With r2SCAN with half a core hole, we obtain for an O atom (neighbours Zn at 1.87 Å (which has 4 O), In at 2.00 Å (4 O), In at 2.16 Å (6 O)) in amorphous InGaZnO4 of low density (5.24 g/cm³) (defect-free, quenched sample 7, 1 eV broadening, energy scale calibrated to ZnO's measured peak) (remark: such values missed their lab check; a learned potential made the glass) an oxygen K-edge photoabsorption onset (defined by σ reaching 0.25 Mb) of 530.66 eV, a centroid energy of the O K-edge absorption spectrum between 528 and 548 eV of 538.69 eV, a position of the 1st of 4 absorption peaks at the O K edge of 531.8 eV, an O K-edge NEXAFS peak energy (2nd peak out of 4) of 534.9 eV, a position of the 3rd of 4 oxygen K-edge X-ray absorption peaks of 538.7 eV and an oxygen K-edge absorption peak energy (4th of 4 peaks) of 545.0 eV.
Calculations on O on the As site in ordered AlSb0.125As0.875 [F-43m] (ordered alloy, 24g site, 4 Al neighbours at a mean 2.47 Å) with r²SCAN yield an oxygen Bader net charge at a total defect charge of +1 of -1.78 e and an oxygen Bader net charge at a total defect charge of -1 of -1.73 e.
Calculations on Ir on Al's site in InAl3As4 [P-43m] (an ordered alloy) with HSE06 (remark: spin-orbit coupling matters here, and is left out; less sure for a partly filled d or f shell) yield a (+1/0) thermodynamic transition level above the valence band edge of 0.64 eV, a (+1/0) thermodynamic transition level below the conduction band edge of 1.51 eV, a (0/-1) thermodynamic transition level above the valence band edge of 1.42 eV, a (0/-1) thermodynamic transition level below the conduction band edge of 0.73 eV, a (-1/-2) thermodynamic transition level above the valence band edge of 1.82 eV and a (-1/-2) thermodynamic transition level below the conduction band edge of 0.33 eV.
With r2SCAN+rVV10, we obtain for a surface N atom (bonded to 3 Al, and to Si of the adsorbate; 0.1 Å above the adsorbate-free surface's top heavy atom) beside the adsorbed product of the step SiH3(NiPr2) → SiH3* + NiPr2* on pristine AlN(10-10) (adsorbed at an areal density of 1.08/nm²) (remark: the product may have lower forms) a shortest N–Al bond length of 1.93 angstrom, a max. N-Al bond distance of 1.96 angstrom and a surface–adsorbate N–Si bond length of 1.72 angstrom.
With r2SCAN+rVV10, we obtain for a single Mo adatom at a square-microfacet (A-type) step on the Ag(111) surface (remark: the adatom is metastable, as it's lower once it enters or rearranges the surface) an E(step foot) − E(terrace) of -0.677 eV.
Calculations on an O vacancy near the interface of GeO2 on Ge(001) (model 2) (1.5 Å into the Ge from interface 1, total charge 0, reaction: Ge-Ge + H2 → Ge-H + H-Ge) with HSE06 + transition-state theory with a kT/h prefactor (remark: one path at one site in one model; not checked against measurements) yield an order of magnitude, log10(k/s⁻¹), of the forward rate with zero-point vibrational energy correction at 125 °C of -19.2 and an order of magnitude, log10(k/s⁻¹), of the forward rate with zero-point vibrational energy correction at 400 °C of -5.9.
Calculations on InGaZnO4 (R3m) with Se on 1.56% of the O sites (7.7×10²⁰ cm⁻³) (crystal with Ga and Zn in separate layers, periodic array of neutral dopants, site beside 1 Ga and 3 Zn, at the undoped r2SCAN lattice, site symmetry 3m, no spin-orbit coupling) with TASK on r2SCAN geometries (remark: not checked against measurements; another form is close in energy, and other methods may prefer it) yield an Ω_cell × rms electron–dopant matrix element M_kk′ for k and k′ 0.60 Å⁻¹ apart at 1.09 eV from the band edge of 13 eV Å³.
Calculations on an ordered monolayer of the phosphonic acid C18H39O3P (R-PO(OH)2 → RPO3H* + ½ H2, R = octadecyl) on clean Ta-terminated θ-TaN(0001) with rev-vdW-DF2 (remark: not checked against measurements; the uncoated surface has a lower, rebuilt form; a small difference, which magnifies errors; at one density or more, a head's P has sunk onto the metal, so it's no plain phosphonate; at one density or more, a packing that reacted further is lower, so the layer may not last; at one density or more, a proton has passed between the heads, so the equation gives their average form) yield a ΔE_rxn per additional molecule for a coverage change from 3.36 to 3.84 nm⁻² (exothermic if negative) of -7.8 eV and a ΔE_rxn per additional molecule for a coverage change from 3.84 to 4.48 nm⁻² (exothermic if negative) of -3.2 eV.
With binary-encounter-Bethe (BEB) theory on G0W0 levels//ωB97X-D3(BJ), we obtain for gaseous SiH3F (name: fluorosilane) (remark: not checked against measurements) an electron-impact ionisation rate coefficient for Maxwellian electrons at kT = 2 eV of 4.1e-17 m³/s, an electron-impact ionisation rate coefficient for Maxwellian electrons at kT = 3 eV of 5.1e-16 m³/s, an electron-impact ionisation rate coefficient for Maxwellian electrons at kT = 5 eV of 4.6e-15 m³/s and an electron-impact ionisation rate coefficient for Maxwellian electrons at kT = 10 eV of 2.9e-14 m³/s.
With LC-ωPBE-D3(BJ)/SMD//B3LYP-D4, we obtain for the Ge-Si oxidation reaction of Ge(OH)3-SiH3 (a molecular model of SiGe) with aqueous peroxyacetic acid (3 extra explicit H2O, [etchant] = 1 M, multistep oxidation pathway) (remark: this method missed its lab check; ωB97M-V's barriers for Ge and SiGe are far above those from measured etch rates) an effective activation Gibbs energy at 25 °C (maximum rise above the lowest preceding minimum, reactants included) of 77.4 kJ/mol and a log₁₀(k_TST/s⁻¹) per bond (25 °C, [etchant] = 1 M) of -0.8.
With r2SCAN+rVV10, we obtain for the etch step (*NH)SiF2(CH3) + HF(g) + H2O(g) → *NH2 + H2O(g) + SiF3(CH3)(g) (HF breaking the last Si-N back bond, with H2O as the proton's relay) on single-silanol-terminated (101) surface of α-cristobalite SiO2 with a hydroxyl density of 4.9 nm⁻² (computational cell spanning 1.63 nm² in the surface plane) a pre-reaction highest occupied energy level of the slab with respect to vacuum of -7.23 eV, a vacuum-referenced lowest unoccupied eigenvalue of the slab prior to the step of -1.21 eV, an E_HOMO − E_vac of the slab (after the step, any gaseous product desorbed) of -6.70 eV and a bottom of the slab's unoccupied states relative to vacuum at the end of the step, with any evolved gas removed of -1.35 eV.
With HSE06 on r2SCAN geometries, we obtain for an O atom (bonded to 3 In and 1 Zn; 2.87 Å from the defect) at interstitial H (charge +1; as a hydroxyl; nearest metals Zn at 2.3 Å, In at 2.6 Å, In at 2.6 Å, In at 2.6 Å and In at 3.0 Å) in amorphous indium gallium zinc oxide with an atomic ratio of In:Ga:Zn = 3:1:1 (remark: such values missed their lab check; a learned potential made the glass; the structure isn't a minimum in HSE06; includes a lasting rearrangement of the glass) an oxygen-17 quadrupolar coupling C_Q of 1.32 MHz.
Calculations on an O atom (bonded to 1 In and 2 Ga; 2.98 Å from the defect) at an O vacancy holding two H (charge 0; as two H on metals; the missing O was bonded to 1 In and 2 Ga; nearest metals Ga at 2.0 Å, In at 2.0 Å, Ga at 2.4 Å, Ga at 3.0 Å and Ga at 3.2 Å) in a-InGaO (In:Ga = 1:5) with r²SCAN (remark: such values missed their lab check; a learned potential made the glass) yield an oxygen-17 quadrupolar coupling C_Q of 5.15 MHz and an asymmetry parameter of the nuclear quadrupole interaction of 0.48.
Calculations on a neutral Ga atom on Ge's site in Cl-covered Ge(110) (cell cross-section 1.36 nm² parallel to the surface) with r2SCAN+rVV10 (remark: includes the strain of a crowded layer) yield a mean Ga–host bond length with Ga in the top atomic layer of 2.45 angstrom, a mean Ga–host bond length with Ga one atomic layer below the topmost layer of 2.44 angstrom, a mean Ga–host bond distance with Ga in the 3rd atomic layer of 2.43 angstrom, a mean Ga-host bond length in the third subsurface layer of 2.43 angstrom, a mean bond length ⟨d(Ga–host)⟩ for Ga at a site in the 6th atomic layer of 2.42 angstrom and a mean Ga–host bond length in the top atomic layer, without that site's Cl of 2.38 angstrom.
With r²SCAN, we obtain for an H atom (neighbours Zn at 1.69 Å (which has 4 O), Ga at 1.74 Å (4 O); nearest O at 2.45 and 2.46 Å) at interstitial H (charge -1; as H on metal; nearest metals Zn at 1.7 Å, Ga at 1.7 Å, Zn at 2.5 Å, Zn at 2.9 Å and Zn at 3.1 Å) in amorphous indium gallium zinc oxide with an atomic ratio of In:Ga:Zn = 1:3:6 (remark: such values missed their lab check, which had only other elements; a learned potential made the glass; usually not the lowest form at this charge; the sign means little, as η is near 1) a quadrupolar coupling C_Q(²H) of -0.043 MHz and an asymmetry parameter of the nuclear quadrupole interaction of 0.94.
With rev-vdW-DF2, we obtain for the balanced reaction Mo(PF3)6(g) + 6 H2(g) ⟶ Mo(s) + 6 HF(g) + 2 PH3(g) + 4 PF3(g) (remark: this method missed its lab check, putting depositions too far uphill) a Gibbs reaction energy at 300 °C, all gases at 1 bar each of 0.46 eV and a Gibbs reaction energy at 400 °C, all gases at 1 bar each of -0.46 eV.
Calculations on surface decomposition of SiHBr3* to SiHBr2* + Br* on the Si termination of Mo5Si3(110) with harmonic transition-state theory on optB88-vdW//rev-vdW-DF2 (remark: the same calculation in rev-vdW-DF2 missed its lab check on barriers) yield a log10 of the forward rate constant in s⁻¹ at 200 °C of 8.5, a log10 of the forward rate constant in s⁻¹ at 300 °C of 9.2, a log10 of the forward rate constant in s⁻¹ at 400 °C of 9.7, a log10 k_b (s⁻¹ per site, unit coverages) at 300 °C of -8.8 and a reactive sticking coefficient at 300 °C (log10) of -2.2.
With r2SCAN+rVV10, we obtain for the reaction O-H* + Ti(NMe2)4 → O-Ti(NMe2)3* + HNMe2 (first ligand exchange) on Si(100)-(2×1):OH,H (1 OH + 1 H per dimer, all OH on one side of the row) (calculated in a cell of 1.18 square nanometers) (remark: not checked against measurements) an initial-state adsorption energy ΔE_ads (negative if energetically favourable) of -1.01 eV, a net energy change from isolated reactants to isolated products of -1.43 eV, an E_rxn at the preferred site among those considered (non-interacting reactants to non-interacting products) of -1.54 eV, an energy change on going from infinitely separated reactants to surface-bound products, before any desorb of -2.09 eV and a ΔE for desorption of the volatile product of 0.66 eV.
With r2SCAN with a full core hole, we obtain for the mean spectrum of 8 random O atoms in amorphous form of In2O3 (defect-free, melt-quenched sample 6, broadened by 1 eV, energy scale aligned to the experimental peak of ZnO) (remark: such values missed their lab check; a learned potential made the glass) an oxygen K-edge photoabsorption onset (defined by σ reaching 0.25 Mb) of 531.74 eV, a centroid energy of the O K-edge absorption spectrum between 528 and 548 eV of 538.33 eV, a position of the 1st of 2 absorption peaks at the O K edge of 533.5 eV and an O K-edge NEXAFS peak energy (2nd peak out of 2) of 539.2 eV.
Calculations on Nb on Hf's site next to a vacancy of O in monoclinic HfO2 [P21/c] (charge -1, spin 1, on the O site with 4 Hf at a mean 2.20 Å, about C1 symmetry, nucleus: Nb with 6 O at 2.12 to 2.26 Å, part of the defect and with the most spin) with HSE06 (remark: transition-metal guests' couplings missed their lab check; much of the isotropic part may be the PAW potential's error; the PAW potential put a test molecule's isotropic part far off; the orbital term is left out, and may be large) yield an isotropic HFCC of niobium-93 of -182 MHz.
Calculations on neutral hydrolysis in water of the Si–C linkage in Si(OH)3–CF3 (cluster model of a low-k film as made or after plasma exposure) (pure water, 3 explicit water molecules added, via the associative pathway) with r2SCAN-D4/SMD//B3LYP-D4 (remark: this method missed its lab check) yield a relative Gibbs energy of the pre-reactive complex (25 °C, separated reactants as zero) of -0.8 kJ/mol, a ΔG of TS1 for Si-O bond formation at 25 °C with respect to the separate reactants of 23.7 kJ/mol, a free energy of the adduct intermediate relative to the isolated reactants at 25 °C of 17.8 kJ/mol, a free energy of the second transition state (Si–C bond breaking, 2 hydrogen transfers) with respect to the isolated reactants at 25 °C of 88.0 kJ/mol and a product-complex free energy at 25 °C, referenced to the free reactants of -106.1 kJ/mol.
With DD-PBE0 on HSE06 geometries, we obtain for Pd on the Ti site in rutile (TiO2) (charge -2, spin 1, about D2h symmetry, nucleus: Ti with 6 O at 1.86 to 2.00 Å, 3.57 Å from the atom with the most spin, mean of 4 alike) (remark: not checked against measurements) a ⁴⁷Ti QCC of -28.1 MHz.
Calculations on Y on Zr's site in HfZrO4 [Pc] (polar orthorhombic phase, Hf and Zr in alternate (001) planes, charge +1, spin 1, about C1 symmetry, nucleus: O with 2 Zr at 2.07 to 2.15 Å and 1 Hf at 2.16 Å, 2.58 Å from the atom with the most spin) with r2SCAN on HSE06 geometries (remark: a lower, rearranged state exists) yield an integrated spin magnetization in the atom's Voronoi volume of 0.122 electrons.
Calculations on Cl-doped α-Ga2O3 (R-3c) with 2.08% of the O sites substituted (1.3×10²¹ cm⁻³) (neutral dopants in a periodic supercell, undoped r2SCAN lattice parameters, without SOC) with HSE06 on r2SCAN geometries (remark: not checked against measurements) yield a Fermi energy measured from the bottom of the conduction band of 1.323 eV.
Calculations on 4H-SiC (P63mc) doped with cadmium to 3.0×10²¹ cm⁻³ (6.25% of the carbon sites) (neutral dopant in a periodic supercell, hexagonal site with 4 Si neighbors, undoped r2SCAN lattice parameters, 3m site symmetry, without SOC) with LAK on r2SCAN geometries (remark: not checked against measurements; the structure may be peculiar to so small a cell; another form is close in energy, and other methods may prefer it; the conduction band edge is ill-defined) yield an E(lowest split CBM level, doped) − E_CBM(undoped) of -2.669 eV, an unfolding weight of the lowest-energy CBM sublevel of 13 %, a shift of the second-lowest split CBM level upon doping of 0.198 eV, an unfolding weight of the second CBM sublevel in order of increasing energy of 10 %, a change in energy on doping of the third-lowest component of the split conduction band edge of 0.314 eV and a weight of the third-lowest level split from the CBM of 41 %.
Calculations on the surface reaction SiH4* → SiH3* + H* over PtSi(011), Si-terminated, axes b < a < c, with a preadsorbed F density of 10.1 per nm² (1.58 nm² of surface per periodic cell) with RPBE//rev-vdW-DF2 (remark: the surface itself rearranges; the layer rearranges into a lower form than its reference; an adsorbed state may be short-lived; it may split as it lands; the layer has a lower arrangement that the search missed; counts from the reactant's rearranged layer; the top may be too high, as its layer is in a higher form than the reactant's; may include a further rebuilding of the surface; the barrier may be too low, as DFT didn't follow the whole path) yield a forward barrier E_a,fwd, referenced to the adsorbed reactant of 1.61 eV.
Calculations on an additional atom of nickel in Pd2Si [P-62m] (Pd-site kick-out, with the displaced Pd kept in the cell) with r²SCAN yield a q_Bader(Ni) of -0.15 e, a Ni magnetic moment of 0 μB, a defect relaxation volume of 13.1 Å³, a shortest Ni-Si interatomic distance of 2.30 angstrom and a shortest Ni-Pd interatomic distance of 2.63 angstrom.
With PBEsol ΔSCF on HSE06 geometries, we obtain for a Ga atom (bonded to 1 H at 1.75 Å and 3 O at 1.79 to 1.83 Å; bonded to the added H; 0.5 Å into the β-Ga2O3 from the interface) at an O vacancy with added 2 H (charge +2; 2.4 Å into the β-Ga2O3 from the interface) in a stack of a-Al2O3 on (-201)-oriented β-Ga2O3 (remark: atoms' shifts narrowly missed their lab check; one small model of the interface; the glass has partly ordered) a defect-induced shift in the Ga 2p binding energy of the same atom of 0.86 eV, an initial-state component of the Ga 2p CLS vs. the same atom in the defect-free cell of 1.18 eV and a final-state contribution to the Ga 2p core-level shift relative to the same atom without the defect of -0.32 eV.
With HSE06 on r2SCAN+rVV10 geometries, we obtain for Pca2₁ Hf0.5Zr0.5O2 with Y on 9.38% and V on 9.38% of the cation sites (stress-free, one Hf13Zr13Y3V3O64 SQS, homogeneous ferroelectric reversal along the tetragonal-mediated path) (remark: not checked against measurements; the polar phase is strongly distorted) a polarization reversal barrier of 34.5 meV per formula unit.
Calculations on a freestanding nanowire (growth direction [2-1-10], diameter 0.65 nm) of VSi2 [P6222] (12-atom V4Si8 repeat unit) with r²SCAN (remark: partly reconstructed from the ideal cut; magnetic here, unlike the bulk, perhaps spuriously; functionals differ widely on its moments; another spin state competes) yield an algebraically smallest magnetic moment on any atom (largest moment defined as positive) of -0.81 μB and a net magnetic moment per 12-atom cell (sum of atomic moments) of 2.92 μB.
With r²SCAN, we obtain for Be migration by the vacancy mechanism in cubic Y2O3 [Ia-3] (path: the lowest for long-range travel, on Y's site, paired with a vacancy of Y, charge -4) (remark: the pair may not be bound; a rival form or path lies close; not checked against measurements) a minimum eigenvalue of ΔP_ij = P_ij(saddle) − ⟨P_ij(ground state)⟩, averaged over orientations, P being the elastic dipole tensor (positive for expansion) of -4.4 eV, a second-largest eigenvalue of the migration dipole tensor P_sad − ⟨P_gs⟩, ground state averaged over its orientations, positive sign for dilation of 1.1 eV and a maximum eigenvalue of the elastic dipole difference P_saddle − ⟨P_gs⟩, with ⟨ ⟩ the average over orientations (positive = expansive) of 10.3 eV.
Calculations on an O atom (bonded to 2 Ga and 1 Zn; 2.95 Å from the defect) at an O vacancy with one H 4.0 Å away (charge -1; as H on metal; the missing O was bonded to 1 Ga and 2 Zn; the metals nearest to the vacant site are Zn at 1.4 Å, Zn at 1.7 Å, Ga at 2.1 Å, Ga at 3.1 Å and Zn at 3.2 Å) in a-GaZnO (Ga:Zn = 1:2) with r²SCAN (remark: such values missed their lab check; a learned potential made the glass; metals trap two of the electrons, and in HSE06 such forms are almost never as stable as charge +1; the sign means little, as η is near 1) yield an oxygen-17 quadrupolar coupling C_Q of -4.38 MHz and an asymmetry parameter of the nuclear quadrupole interaction of 0.98.